Calculated properties

one Li atom on free-standing monolayer h-BN with a single B vacancy by rev-vdW-DF2 on r2SCAN+rVV10 geometries (remark: the same calculation in r2SCAN+rVV10 missed its lab check) => binding energy at the most stable site, relative to the free atom (positive = bound) 5.23 eV, energy at the top of the pass-through barrier, relative to the atom far from the sheet -3.72 eV, ΔE at the most stable site, relative to an adatom on the defect-free sheet -5.05 eV, ETS for penetration vs. adatom on the pristine sheet -3.54 eV
1T-HfS2 monolayer, free-standing, with adjacent upper-face and lower-face S vacancies at minimum separation and one Ga atom by r2SCAN+rVV10 (remark: this method missed its lab check) => binding energy at the most stable site, relative to the free atom (positive = bound) 2.38 eV, lowest-energy-site energy with respect to bulk gallium 0.65 eV, ΔE at the most stable site, relative to an adatom on the defect-free sheet -0.17 eV
1T-HfSe2 monolayer, free-standing, with adjacent upper-face and lower-face Se vacancies at minimum separation and one Li atom by HSE06+rVV10 on r2SCAN+rVV10 geometries (remark: the same calculation in r2SCAN+rVV10 missed its lab check; the empty opening is metastable) => binding energy at the most stable site, relative to the free atom (positive = bound) 2.44 eV, energy at the top of the pass-through barrier, relative to the atom far from the sheet -1.09 eV, ΔE at the most stable site, relative to an adatom on the defect-free sheet 0.19 eV, ETS for penetration vs. adatom on the pristine sheet 1.54 eV
Cu (Fm-3m), Zr-O pair (Zr on Cu's site and interstitial O), cell with 108 lattice sites, defect–defect distance 4.14 Å, 1 bridging host atom, O 6-fold coordinated to Cu by RPBE on rescaled r2SCAN geometries (remark: not checked against measurements) => binding energy Eb (positive values indicate an attractive interaction) 0.062 eV
one Fe atom on free-standing monolayer 1H-MoSe2 with one Mo vacancy by r2SCAN+rVV10 (remark: this method missed its lab check) => binding energy at the most stable site, relative to the free atom (positive = bound) 8.09 eV, lowest-energy-site energy with respect to bulk iron -3.21 eV, ΔE at the most stable site, relative to an adatom on the defect-free sheet -6.42 eV
single O atom on a freestanding h-BN monolayer with one B vacancy by r2SCAN+rVV10 (remark: barely checked against measurements) => binding energy at the most stable site (relative to the free atom, positive if bound) 5.09 eV, energy relative to ½ O2 (at its deepest site) -2.28 eV, energy relative to an adatom on the pristine sheet (at its deepest site) -3.54 eV
Ru single atom + V_Se(top) in free-standing GaSe monolayer by rev-vdW-DF2 on r2SCAN+rVV10 geometries (remark: the same calculation in r2SCAN+rVV10 missed its lab check) => binding energy at the most stable site, relative to the free atom (positive = bound) 7.22 eV, ΔE at the most stable site, relative to an adatom on the defect-free sheet -5.36 eV
Ir (Fm-3m), Ti-N pair (Ti on Ir's site and interstitial N), 3.22 Å pair in a 108-site cell, 2 host atoms common to both first shells, N–Ir coordination number 4 by PBEsol on rescaled r2SCAN geometries (remark: not checked against measurements) => binding energy Eb (positive values indicate an attractive interaction) -0.004 eV
one Mn atom on free-standing monolayer 1H-MoSe2 with two Se vacancies, one in each face and as close as they can be by rev-vdW-DF2 on r2SCAN+rVV10 geometries (remark: the same calculation in r2SCAN+rVV10 missed its lab check) => binding energy at the most stable site, relative to the free atom (positive = bound) 2.96 eV, ΔE at the most stable site, relative to an adatom on the defect-free sheet -2.34 eV
Ir adatom on free-standing 1H-MoS2 monolayer with a MoS_6 vacancy, one Mo removed with all six nearest S by r2SCAN+rVV10 (remark: this method missed its lab check; the empty opening is metastable) => binding energy at the most stable site, relative to the free atom (positive = bound) 8.32 eV, lowest-energy-site energy with respect to bulk iridium -0.74 eV, ΔE at the most stable site, relative to an adatom on the defect-free sheet -5.12 eV
Ni/h-BN (one Ni atom, pristine unsupported monolayer) by HSE06+rVV10 on r2SCAN+rVV10 geometries (remark: the same calculation in r2SCAN+rVV10 missed its lab check) => binding energy at the most stable site, relative to the free atom (positive = bound) 0.23 eV, energy at the top of the pass-through barrier, relative to the atom far from the sheet 5.65 eV
one Rh atom on a free-standing trigonal-prismatic (1H) NbS2 monolayer missing one S atom from its upper face by r2SCAN+rVV10 on rev-vdW-DF2 geometries (remark: this method missed its lab check; noisy, as this method makes the sheet falsely magnetic) => binding energy at the most stable site, relative to the free atom (positive = bound) 5.08 eV, energy at the top of the pass-through barrier, relative to the atom far from the sheet -3.26 eV, ΔE at the most stable site, relative to an adatom on the defect-free sheet -0.96 eV, ETS for penetration vs. adatom on the pristine sheet 0.86 eV
one K atom on free-standing pristine monolayer InSe by rev-vdW-DF2 on r2SCAN+rVV10 geometries (remark: the same calculation in r2SCAN+rVV10 missed its lab check; may not be converged) => binding energy at the most stable site, relative to the free atom (positive = bound) 1.72 eV, energy at the top of the pass-through barrier, relative to the atom far from the sheet 1.01 eV
one Ti atom on free-standing single-layer trigonal-prismatic (1H) MoS2 with one top-face S vacancy, at 6% biaxial tensile strain by r2SCAN+rVV10 (remark: this method missed its lab check) => binding energy at the most stable site, relative to the free atom (positive = bound) 5.45 eV, energy at the top of the pass-through barrier, relative to the atom far from the sheet -4.52 eV, lowest-energy-site energy with respect to bulk titanium -0.57 eV, E_f of the penetration transition state (μ_Ti = bulk Ti) 0.36 eV, ΔE at the most stable site, relative to an adatom on the defect-free sheet -2.02 eV, ETS for penetration vs. adatom on the pristine sheet -1.08 eV
one Mo atom on free-standing graphene with a four-atom hole (one C and its three neighbours) whose 6 rim atoms each carry one H by rev-vdW-DF2 on r2SCAN+rVV10 geometries (remark: the same calculation in r2SCAN+rVV10 missed its lab check; a lower state that displaces an atom of the sheet isn't counted) => binding energy at the most stable site, relative to the free atom (positive = bound) 2.00 eV, ΔE at the most stable site, relative to an adatom on the defect-free sheet -1.65 eV
one Fe atom on a free-standing trigonal-prismatic (1H) MoS2 monolayer missing one S atom from its upper face by r2SCAN+rVV10 (remark: this method missed its lab check) => binding energy at the most stable site, relative to the free atom (positive = bound) 3.76 eV, energy at the top of the pass-through barrier, relative to the atom far from the sheet -0.29 eV, lowest-energy-site energy with respect to bulk iron 1.12 eV, E_f of the penetration transition state (μ_Fe = bulk Fe) 4.60 eV, ΔE at the most stable site, relative to an adatom on the defect-free sheet -1.69 eV, ETS for penetration vs. adatom on the pristine sheet 1.79 eV
Sn adatom on free-standing 1H-WSe2 monolayer with a WSe_6 vacancy, one W removed with all six nearest Se by RPBE on r2SCAN+rVV10 geometries (remark: the same calculation in r2SCAN+rVV10 missed its lab check; the empty opening is metastable) => binding energy at the most stable site, relative to the free atom (positive = bound) 6.08 eV, ΔE at the most stable site, relative to an adatom on the defect-free sheet -5.62 eV
one Sc atom on free-standing monolayer h-BN with a single N vacancy by rev-vdW-DF2 on r2SCAN+rVV10 geometries (remark: the same calculation in r2SCAN+rVV10 missed its lab check; a lower state that displaces an atom of the sheet isn't counted) => binding energy at the most stable site, relative to the free atom (positive = bound) 2.35 eV, ΔE at the most stable site, relative to an adatom on the defect-free sheet -1.82 eV
one nitrogen atom on defect-free free-standing hexagonal bilayer SiO2 by rev-vdW-DF2 on r2SCAN+rVV10 geometries (remark: barely checked against measurements; a lower state that displaces an atom of the sheet isn't counted) => binding energy at the most stable site (relative to the free atom, positive if bound) 0.22 eV, energy relative to ½ N2 (at its deepest site) 4.90 eV
Zn adatom on free-standing h-BN monolayer containing a four-atom nanopore (one N and its three nearest neighbours) with one H attached to each of its 6 rim atoms by RPBE on r2SCAN+rVV10 geometries (remark: the same calculation in r2SCAN+rVV10 missed its lab check) => binding energy at the most stable site, relative to the free atom (positive = bound) -0.10 eV, energy at the top of the pass-through barrier, relative to the atom far from the sheet 1.98 eV, ΔE at the most stable site, relative to an adatom on the defect-free sheet 0.00 eV, ETS for penetration vs. adatom on the pristine sheet 1.88 eV
Sn adatom on free-standing 1H-MoS2 monolayer with a MoS_6 vacancy, one Mo removed with all six nearest S by r2SCAN+rVV10 (remark: this method missed its lab check; the empty opening is metastable) => binding energy at the most stable site, relative to the free atom (positive = bound) 7.54 eV, lowest-energy-site energy with respect to bulk tin -4.15 eV, ΔE at the most stable site, relative to an adatom on the defect-free sheet -6.35 eV
Pt adatom on a free-standing 1H-MoS2 monolayer with two neighbouring V_S2 column vacancies, top and bottom S missing in each by r2SCAN+rVV10 (remark: this method missed its lab check) => binding energy at the most stable site, relative to the free atom (positive = bound) 5.64 eV, energy at the top of the pass-through barrier, relative to the atom far from the sheet -4.19 eV, lowest-energy-site energy with respect to bulk platinum 0.47 eV, E_f of the penetration transition state (μ_Pt = bulk Pt) 1.92 eV, ΔE at the most stable site, relative to an adatom on the defect-free sheet -2.52 eV, ETS for penetration vs. adatom on the pristine sheet -1.07 eV
lone Na atom on a substrate-free pristine GaSe single layer by r2SCAN+rVV10 (remark: this method missed its lab check; may not be converged) => binding energy at the most stable site, relative to the free atom (positive = bound) 0.69 eV, energy at the top of the pass-through barrier, relative to the atom far from the sheet 0.85 eV, lowest-energy-site energy with respect to bulk sodium 0.44 eV, E_f of the penetration transition state (μ_Na = bulk Na) 1.98 eV
one Br atom on free-standing monolayer h-BN with a divacancy by r2SCAN+rVV10 (remark: barely checked against measurements) => binding energy at the most stable site (relative to the free atom, positive if bound) 3.75 eV, energy relative to ½ Br2 (at its deepest site) -2.60 eV, energy relative to an adatom on the pristine sheet (at its deepest site) -3.23 eV